DFT results

We ran DFT (r2SCAN) on a metal with a share of the trapped electrons at an O vacancy holding one H (charge -1; with two electrons trapped on metals) in amorphous oxide with a metal composition of In:Ga:Zn = 1:1:4 (remark: such values missed their lab check, which had only other elements; a learned potential made the glass; most sites may ionize in a larger cell; some sites include a lasting rearrangement of the glass; most sites are probably less stable than at charge +1) and found that its mean abs(C_Q) of ¹¹⁵In over 15 sites where the atom is In is 252 MHz, its ¹¹⁵In quadrupole coupling e²qQ/h (C_Q), smallest magnitude among 15 sites occupied by In is 123 MHz, its largest absolute ¹¹⁵In quadrupole coupling constant C_Q among 15 sites where the atom is In is 470 MHz, its standard deviation (1σ) of the magnitude of the ¹¹⁵In quadrupolar coupling constant C_Q over 15 In sites is 93 MHz, its 5-site mean of the magnitude of C_Q = eQV_zz/h for In-115 bound to 3 O is 253 MHz and its 7-site mean of the magnitude of C_Q = eQV_zz/h for In-115 bound to 4 O is 218 MHz.
When the reaction Al(CH3CH(CH2)CH3)3I* + Cu* → Al(CH3CH(CH2)CH3)2I* + Cu(CH3CH(CH2)CH3)* on Al/Cu-terminated η2-CuAl(001) (axes b < c < a) is calculated with RPBE//rev-vdW-DF2 (remark: this method puts whole depositions too far uphill), the reaction energy relative to isolated adsorbed species, without coadsorbate interactions is -0.63 eV.
We ran ωB97X-D3(BJ) on the transition state of the gas-phase abstraction Pt(acac)2 + Cl → Pt(CH3C(O)CHC(CH2)O)(acac) + HCl (doublet path; acac: acetylacetonate) and found that its unsigned imaginary frequency ν_i is 1090 cm-1, its additional inter-reactant C–Cl bond distance is 2.83 Å, its MBO of the extra C–Cl bond between the two reactants is 0.13, its Hirshfeld charge of the first reactant fragment is 0.18 e and its N_α − N_β on the first reactant fragment is 0.57.
We ran RPBE//rev-vdW-DF2 on the reaction Si3H8* → SiH3SiHSiH3* + H* on Si-terminated IrSi(011) (axes b < a < c) precovered with 2.5 CH2CHCH2 per nm² (1.57 nm² cell) (remark: the layer rearranges into a higher form than its reference, and a lower one may exist; it binds differently on the clean surface; the clean surface's value is doubtful) and found that its ΔE_TS relative to the clean surface (gas-phase reference for both) is 1.63 eV.
When the Cl_C–As_Si center in 4H-SiC (4H polytype, charge -1, spin 1/2, on the hexagonal site of C and the hexagonal site of Si, about C1 symmetry, nucleus: Si with 3 C at 1.83 to 1.84 Å and 1 Cl at 2.40 Å, with the most spin) is calculated with DD-PBE0 on HSE06 geometries (remark: the isotropic part lacks core polarization), the ²⁹Si isotropic hf coupling (A_xx + A_yy + A_zz)/3 is -78.2 MHz and the ²⁹Si dipolar hyperfine coupling T (A∥ = a_iso + 2T) is -37.1 MHz.
We ran HSE06 ΔSCF on r2SCAN geometries on Ta_i in monoclinic HfO2 (P21/c) (charge +3, atom: Hf with 7 O at 2.03 to 2.33 Å and 1 Ta at 2.52 Å, 2.5 Å from the defect) (remark: such values missed their lab check, which had only other elements; the ground state's spin is unsure; the frozen core may make Hf's shifts 10 to 20% too large; less sure, as charge may have moved towards the hole) and found that its Hf 4f XPS chemical shift relative to the defect-free host is -0.85 eV.
We ran hybrid DFT (HSE06) on the chlorine-on-oxygen substitutional defect in amorphous indium-gallium-zinc oxide (In:Ga:Zn molar ratio of 1:2:1) (at an O site originally bonded to Zn at 1.99 Å, In at 2.16 Å, Ga at 2.18 Å, In at 2.23 Å) (remark: a learned potential made the glass; not checked against measurements; one site in one model; may include the glass's own relaxation) and found that its Fermi level, counted upwards from the conduction band minimum, at which the ion takes two electrons and parts into a neutral O vacancy and a distant ion (charge +1) is -0.11 eV.
When polar orthorhombic (Pca21) ZrO2 with Sc on 6.25% of the cation sites and Cl on 3.12% of the anion sites (stress-free, one quasi-random Zr30Sc2O62Cl2 cell, lowest unconstrained path found for polarization reversal in 32 formula units) is calculated with HSE06 on r2SCAN+rVV10 geometries, the calculated bandgap energy (at the transition state) is 5.3 eV.
We ran r2SCAN on HSE06 geometries on Si on Ga's site next to a vacancy of Ga in zinc-blende GaP (F-43m) (charge 0, spin 1, about Cs symmetry, nucleus: P with 3 Ga at 2.35 Å, with the most spin, mean of 2 alike) and found that its spin density integrated over the atom's Voronoi cell is 0.562 electrons.
When a Ga atom (bonded to 5 O at 1.86 to 2.18 Å) in a-In-Ga-O (cation ratio In:Ga = 2:1) (defect-free, quenched sample 3) is calculated with LAK on r2SCAN geometries (remark: such values missed their lab check; a learned potential made the glass), the ⁷¹Ga QCC (C_Q) is 15.5 MHz.
We ran hybrid DFT (HSE06) on interstitial N near the Si(001)/Si4O5N2 interface (1.5 Å into the Si from interface 2, bonded to 3 Si at charge +1, bonded to 2 Si at charge -1) (remark: one site in one model; the defect moves or rebonds away from this site) and found that its net magnetic moment (spin only) in charge state +1 is 0.00 μ_B, its distance from the N atom to its nearest bonded neighbor, Si, in the +1 charge state is 1.724 Å and its IAO charge on the nitrogen atom (q = +1) is -1.06 e.
We ran PBEsol on rescaled r2SCAN geometries on C trapped at a vacancy of Ta in Ta4N5 (I4/m) (C next to 1 N, host N displaced off the lattice sites, including the vacancy's formation, C taken from diamond, removed Ta referred to the pure element) (remark: not checked against measurements; a site further from the vacancy may bind it more) and found that its solution energy E_sol excluding zero-point energy is 6.04 eV.
When the reaction H2O* + Cl* → HCl* + OH* on Mo(321) precovered with 7.2 Cl per nm² (1.11 nm² cell) is calculated with RPBE//rev-vdW-DF2 (remark: it binds differently on the clean surface), the ΔE_TS relative to the clean surface (gas-phase reference for both) is 1.18 eV.
When an O atom (bonded to 2 Si at 1.61 Å with an angle of 146°; 3.5 Å from the defect's centre; 5.0 Å into the amorphous SiO2 from the interface) at an O vacancy (charge 0; 3.4 Å into the amorphous SiO2 from the interface) in a stack of SiO2 on Si0.75Ge0.25(110) biaxially strained to the Si lattice constant is calculated with hybrid DFT (HSE06) (remark: one small model of the interface), the q_IAO(O) in the ground state is -0.93 e.
We ran r2SCAN ΔSCF on an O atom (neighbours Ga at 1.84 Å (which has 4 O), In at 2.08 Å (5 O), In at 2.14 Å (5 O); 3.66 Å from the defect) at an O vacancy (charge +2; the missing O was bonded to 1 In and 2 Ga; nearest metals Ga at 1.7 Å, Ga at 1.8 Å, In at 2.1 Å, Ga at 2.9 Å and Ga at 3.2 Å) in amorphous In-Ga oxide (In:Ga = 1:1) (remark: not checked against measurements; a learned potential made the glass; includes a lasting rearrangement of the glass; without the cell's charged background, about 0.2 eV higher per unit of positive charge) and found that its E_B(O 1s) − ⟨E_B(O 1s, defect-free film)⟩ is 0.24 eV.
When a C atom (bonded to H, C and N, and to Ni of the surface) of intact adsorbed pyrrole on clean NiSi(010) slab (Miller indices referred to the Pnma cell with b shortest) (coverage 0.89 per nm²) is calculated with PBEsol ΔSCF on r2SCAN+rVV10 geometries (remark: not checked against measurements; the thin slab distorts; the surface is metastable, as it has a lower form), the core-level C 1s binding-energy shift (relative to C bonded to H, N and C in gaseous pyrrole, after adding the adsorbate-free surface's work function) is -0.58 eV.
We ran r2SCAN+rVV10 on rev-vdW-DF2 geometries on an ordered monolayer of the alcohol C4H10O (R-OH → RO* + ½ H2, R = butyl) on bare Ir(111) (3.93 molecules per nm², 1 per cell) (remark: not checked against measurements) and found that its substrate work function before coating is 5.64 eV.
We ran HSE06-D3(BJ) on r2SCAN+rVV10 geometries on a single Se atom on free-standing monolayer 1H-MoS2 with O substituting one S in the top layer (remark: r2SCAN+rVV10 missed the one such barrier measured; bonds of the sheet break open; new bonds form within the sheet; partly strain, at r2SCAN+rVV10's lattice constant) and found that its E_TS for permeation (relative to the free atom) is 4.87 eV and its energy relative to an adatom on the pristine sheet, at the transition state for passing through is 6.47 eV.
When a Zn atom (bonded to 4 O at 1.91 to 2.03 Å) in a-Ga-Zn-O (cation ratio Ga:Zn = 5:1) (defect-free, quenched sample 5) is calculated with LAK on r2SCAN geometries (remark: such values missed their lab check; a learned potential made the glass), the ⁶⁷Zn NQCC (C_Q) is -18.9 MHz.
When S randomly substituted for Si in orthorhombic TiSi2 (Fddd) (11.9 per 100 lattice sites, or 18% of the Si sites) is calculated with DFT (PBEsol), the typical d_NN(S–S) is 2.92 Å, the typical nearest-neighbor distance from S to Ti is 2.49 Å, the typical nearest-neighbor distance from S to Si is 2.49 Å, the typical d_NN(Ti–Ti) is 3.10 Å, the typical nearest-neighbor distance from Ti to Si is 2.54 Å and the typical d_NN(Si–Si) is 2.46 Å.
When the reactant complex (RC) for the ligand-exchange reaction MoO(CH3)3Cl + Al(CH3)3 → MoO(CH3)4 + Al(CH3)2Cl in the gas phase (singlet) is calculated with ωB97X-D3(BJ), the length of the Mo–Cl bond that is cleaved in the reaction is 2.24 Å, the Mo–Cl Mayer BO (bond cleaved in the reaction) is 1.05, the length of the Al–C bond that is cleaved in the reaction is 1.98 Å, the Al–C Mayer BO (bond cleaved in the reaction) is 1.02, the Mo–C distance (bond formed in the reaction) is 3.79 Å and the Mo–C Mayer BO (bond made in the reaction) is 0.00.
We ran DFT (r2SCAN) on Br on O's site in WO3 (P21/c) (on the 4e site with 2 W neighbours at a mean 1.97 Å) and found that its d_min(Br–O), q = +5 is 1.85 Å, its Br displacement from the ideal lattice site, charge state +5 is 1.77 Å, its d_min(Br–O), q = +3 is 2.05 Å, its Br displacement from the ideal lattice site, charge state +3 is 1.21 Å, its d_min(Br–W), q = +1 is 2.47 Å and its Br displacement from the ideal lattice site, charge state +1 is 0.76 Å.
We ran PBEsol ΔSCF on r2SCAN+rVV10 geometries on a C atom (in CO; bonded to O, and to 3 Rh of the surface; one of 2 alike) of the adsorbed product of the step Co(C5H5)(CO)* → Co(C5H5)* + CO* (earlier: CoCp(CO)2 dissociates at its bond to CO) on pristine Rh(111) (coverage 1.01 per nm²) (remark: its lab check passed, but had no case like this; may be in another magnetic state; the product may have lower forms) and found that its C 1s binding energy (referenced to the Fermi level, calibrated to one measured line) is 285.42 eV.
We ran PBEsol on HSE06 geometries on the V_Al–Hf_Al center in α-Al2O3 (charge -3, spin 1/2, about C1 symmetry, nucleus: Al with 6 O at 1.83 to 1.99 Å, 2.92 Å from the atom with the most spin) and found that its ²⁷Al nuclear quadrupole coupling constant (NQCC) is 2.30 MHz and its spin density integrated over the atom's Voronoi cell is 0.012 electrons.